Simulation summary

When tetragonal Hf$_3$H$_2$S$_2$ [I-4m2, tetragonal] is calculated with r²SCAN, the ΔE$_f$ is -1.01 eV/atom. We ran r²SCAN on Cd3Sn [Pmmn] and found that its ΔE$_f$ is 0.10 eV/atom. When monoclinic K$_3$GePo$_3$ [C2/c, monoclinic] is calculated with r2SCAN+rVV10, the ΔE$_f$ is -0.78 eV/atom. We ran r²SCAN on Al8F25 [P-42m] and found that its ΔE$_f$ is -3.75 eV/atom. We ran HSEsol on orthorhombic Cu$_3$TaTe$_2$Se$_2$ [Cmm2, orthorhombic] and found that its ΔE$_f$ is -0.51 eV/atom. When trigonal Ba$_2$Sc$_6$C$_3$Te$_6$ [P-31m, trigonal] is calculated with r²SCAN, the ΔE$_f$ is -1.00 eV/atom. We ran r2SCAN+rVV10 on triclinic HfTa$_5$O$_8$(PO$_4$)$_2$(P$_2$O$_7$)F$_3$ [P-1, triclinic] and found that its ΔE$_f$ is -2.96 eV/atom. We ran r2SCAN+U on rhombohedral Ba$_8$Ni$_3$Ta$_4$O$_{24}$ [R-3m, rhombohedral] and found that its ΔE$_f$ is -2.76 eV/atom.